Calculated properties

GGA-PBEsol run on VScLiS₄ [P2/m, #10], on the lattice of LiScNbS4 finished: net spin moment = 0.14 μB/atom
rev-vdW-DF2 run on VWSeTe₃ [P3m1, #156], +2.4% biaxial strain in the (0001) plane, other dimensions held finished: net spin moment = 0.15 μB/atom
GGA-PBE run on Ni₂Co₂Fe₃ [Cm, #8] finished: net spin moment = 1.77 μB/atom
GGA-PBE run on Fe₃OsB₄ [Pm, #6], +2% biaxial strain in the (001) plane, other dimensions held finished: net spin moment = 0.60 μB/atom
GGA-PBEsol run on TiCa₃CAs₂ [P6̄m2, #187], at 2 GPa (remark: not the ground state) finished: net spin moment = 0.17 μB/atom
r²SCAN run on Nb₂Fe₂SrO₉ [Aea2, #41] finished: net spin moment = 0.00 μB/atom
DFT-LDA run on Zn₄CdCuO₆ [Cm, #8] finished: net spin moment = 0.08 μB/atom
RPBE+D3 run on CuMg₂O₃ [Immm, #71] finished: net spin moment = 0.17 μB/atom
GGA-PBEsol run on L12-ordered Ni₃Co finished: net spin moment = 0.90 μB/atom; vs experiment: Co0.25Ni0.75 (alloy, Fm-3m): saturation moment per atom 0.89 μB
revPBE run on AgFeC2O6 [R-3], -3% uniaxial strain along [0001], other dimensions held (remark: not the ground state) finished: net spin moment = 0.50 μB/atom
DFT-LDA run on B20 MnSi finished: net spin moment = 0.34 μB/atom; vs experiment: saturation moment per atom 0.2 μB (below Curie temperature)
PBE+U run on Cr₂K₂Sb₂O₇ [C2/m, #12] finished: net spin moment = 0.00 μB/atom